{"compound": "YOF (0001) on a phosphorene substrate", "method": "r2SCAN+rVV10", "remark": "an idealized interface; this method failed its lab check", "relaxed-ion inverse interface capacitance [m²/F]": 6.0, "interface contribution to EOT (relaxed ions) [angstrom]": 2.1}
{"compound": "TiO₂ (101) (I4₁/amd) on a RuO₂ (100) substrate", "method": "r2SCAN+rVV10", "remark": "it rests on a soft mode; an idealized interface; this method failed its lab check", "relaxed-ion inverse interface capacitance [m²/F]": 1.0, "interface contribution to EOT (relaxed ions) [angstrom]": 0.4}
{"compound": "I41/amd ZrSiO4(110) on P63/mmc Ti(10-10)", "method": "r2SCAN+rVV10", "remark": "an idealized interface; this method failed its lab check", "relaxed-ion inverse interface capacitance [m²/F]": -1.0, "interface contribution to EOT (relaxed ions) [angstrom]": -0.3}
{"compound": "Pmc21 ScAlN2(110) on Fm-3m Pt(110)", "method": "r2SCAN+rVV10", "remark": "an idealized interface; this method failed its lab check", "relaxed-ion inverse interface capacitance [m²/F]": -0.6, "interface contribution to EOT (relaxed ions) [angstrom]": -0.2}
{"compound": "cubic HfO₂ (111) on a WS₂ monolayer substrate", "method": "r2SCAN+rVV10", "remark": "it rests on a soft mode; an idealized interface; this method failed its lab check", "relaxed-ion inverse interface capacitance [m²/F]": 11.2, "interface contribution to EOT (relaxed ions) [angstrom]": 3.9}
{"compound": "monoclinic Al₂O₃ (100) on a WN (101̄0) substrate", "method": "r2SCAN+rVV10", "remark": "an idealized interface; this method failed its lab check", "relaxed-ion inverse interface capacitance [m²/F]": -1.9, "interface contribution to EOT (relaxed ions) [angstrom]": -0.7}
{"compound": "Ca(OH)₂ (0001) on an Al (111) substrate", "method": "r2SCAN+rVV10", "remark": "an idealized interface; this method failed its lab check", "relaxed-ion inverse interface capacitance [m²/F]": 2.7, "interface contribution to EOT (relaxed ions) [angstrom]": 0.9}
{"compound": "PbZrO₃ (001) (distorted by relaxation) on a Pd (100) substrate", "method": "r2SCAN+rVV10", "remark": "it rests on a soft mode; an idealized interface; this method failed its lab check", "relaxed-ion inverse interface capacitance [m²/F]": 0.3, "interface contribution to EOT (relaxed ions) [angstrom]": 0.1}
{"compound": "cubic ZrO₂ (110) (distorted by relaxation) on a WC (112̄0) substrate", "method": "r2SCAN+rVV10", "remark": "it rests on a soft mode; an idealized interface; this method failed its lab check", "relaxed-ion inverse interface capacitance [m²/F]": -0.3, "interface contribution to EOT (relaxed ions) [angstrom]": -0.1}
{"compound": "BaF₂ (110) on a Ru (101̄0) substrate", "method": "r2SCAN+rVV10", "remark": "an idealized interface; this method failed its lab check", "relaxed-ion inverse interface capacitance [m²/F]": -0.9, "interface contribution to EOT (relaxed ions) [angstrom]": -0.3}
{"compound": "MgF₂ (110) on a VN (100) substrate", "method": "r2SCAN+rVV10", "remark": "an idealized interface; this method failed its lab check", "relaxed-ion inverse interface capacitance [m²/F]": -0.4, "interface contribution to EOT (relaxed ions) [angstrom]": -0.2}
{"compound": "Fm-3m BaF2(111) on Fm-3m Pt(111)", "method": "r2SCAN+rVV10", "remark": "an idealized interface; this method failed its lab check", "relaxed-ion inverse interface capacitance [m²/F]": -0.6, "interface contribution to EOT (relaxed ions) [angstrom]": -0.2}
{"compound": "YScO₃ (100) on a NiSi₂ (110) substrate", "method": "r2SCAN+rVV10", "remark": "an idealized interface; this method failed its lab check", "relaxed-ion inverse interface capacitance [m²/F]": 0.4, "interface contribution to EOT (relaxed ions) [angstrom]": 0.1}
{"compound": "YOF (0001) on a WS₂ monolayer substrate", "method": "r2SCAN+rVV10", "remark": "an idealized interface; this method failed its lab check", "relaxed-ion inverse interface capacitance [m²/F]": 11.0, "interface contribution to EOT (relaxed ions) [angstrom]": 3.8}
{"compound": "Fm-3m HfO2(110), distorted by relaxation, on Fm-3m Cu(110)", "method": "r2SCAN+rVV10", "remark": "it rests on a soft mode; an idealized interface; this method failed its lab check", "relaxed-ion inverse interface capacitance [m²/F]": 1.8, "interface contribution to EOT (relaxed ions) [angstrom]": 0.6}
{"compound": "MgO (100) on an Ir (100) substrate", "method": "r2SCAN+rVV10", "remark": "an idealized interface; this method failed its lab check", "relaxed-ion inverse interface capacitance [m²/F]": -1.4, "interface contribution to EOT (relaxed ions) [angstrom]": -0.5}